DFT results

Calculations on GaHgTeI (P3m1) with LDA yield an electron effective mass of 0.11 m_e.

Calculations on a (100)-oriented RuV7 surface (I4/mmm) (6.3 Å thick film) with r2SCAN yield a WF of 4.83 eV.